Calculated properties

LDA predicts that a 2D form of ZrSSe (lattice fixed to that of SnSSe) (remark: doubtful: the k-points may have missed a band edge, or a crossing of bands) has an electron effective mass m* of 1.23 m₀.

PBE gives Sn₂Ge₂SeTe₃ in Cm (+1.6% [001] uniaxial strain) a lattice parameter a of 7.643 Å, a cell length b of 4.288 Å, a cell parameter along the c axis of 14.74 Å, a density of 5.932 g/cm³, an average nearest-neighbor distance ⟨dNN⟩ of 2.874 Å and a shortest bond length from Te to its first coordination sphere of 2.856 Å.

PBE gives In3ScAl2N6 in Cm (on the lattice of In3GaAl2N6) a theoretical VBM–CBM gap of 1.19 eV.

MEAM (force field) predicts that Pd₃Ni₅ in Pm (+2.4% equibiaxial strain in (001)) has an average volume per atom of 13.0 Å³/atom.

PBE+D3 predicts that BiSb₃SeTe₅ in Cm (-3% equibiaxial strain in (100)) has an average volume per atom of 31.8 Å³/atom.

PBE gives Ba2PbSnO6 in P4/mmm (+3% biaxial strain in the (001) plane) a theoretical VBM–CBM gap of 0.00 eV.

PET-OMAD-S (machine-learned potential) predicts that ordered Ga₀.₈₇₅Al₀.₁₂₅As in Cm (ε_biax = +2% in the (100) plane, all other strains zero) has a strain energy per atom of 8.587 meV/atom and a ⟨σ∥⟩ (tension positive) of 2.885 GPa.

PBE predicts that Cd₃ZnSSe₃ in Cm (+3% equibiaxial strain in (001)) has a strain energy per atom of 9.672 meV/atom and a ⟨σ∥⟩ (tension positive) of 1.836 GPa.

PBEsol gives RuCu₄Al₁₀ in R-3m a lattice parameter a of 4.057 Å, a cell parameter along the c axis of 50.17 Å, a density of 4.353 g/cm³, an average nearest-neighbor distance ⟨dNN⟩ of 2.485 Å, a shortest bond length from Cu to its first coordination sphere of 2.473 Å and a largest Cu–ligand distance in the first coordination shell of 2.550 Å.

PET-OMat-S (machine-learned potential) gives Y2AlSi2 in Immm (+1.5% biaxial strain in the (001) plane) a strain energy per atom of 4.736 meV/atom and a ⟨σ∥⟩ (tension positive) of 2.461 GPa.

MACE-MPA-0 (machine-learned potential) gives Zn₂HgSeTe₂ in I-4m2 (lattice fixed to that of Cd₂HgSeTe₂) a C44 of 16.91 GPa, a ν_VRH of 0.232, a polycrystalline longitudinal sound velocity of 2.892 km s⁻¹, a speed of sound (shear waves, polycrystal) of 1.709 km s⁻¹ and a Debye temperature from elastic constants of 173.0 K.

PBE gives Li₂Cd₄PtNi in R-3m a density of electronic states g(E) within roughly 0.2 eV on either side of the Fermi level of 0.380 states/eV per atom.

MACE-MPA-0 (machine-learned potential) gives SrIr2 in Fd-3m (-1% biaxial strain in the (001) plane) a strain energy per atom of 2.687 meV/atom and a ⟨σ∥⟩ (tension positive) of -2.252 GPa.

LDA predicts that TiMo in Cmmm has a density of electronic states g(E) within roughly 0.2 eV on either side of the Fermi level of 1.086 states/eV per atom and an average band velocity magnitude at EF of 4.855 10⁵ m/s.

SevenNet-l3i5 (machine-learned potential) gives Zr3Mo2AlN6 in P3m1 a C11 of 358.8 GPa, a C12 of 183.8 GPa, a C13 of 190.4 GPa, a C33 of 503.3 GPa and a C44 of -84.32 GPa.

MACE-MPA-0 (machine-learned potential) gives RuCoSi₄ in R-3m (external pressure of 1.5 GPa) (remark: doubtful: it relaxed to a cell whose proportions differ from the given one's by over 8%) an average volume per atom of 13.9 Å³/atom.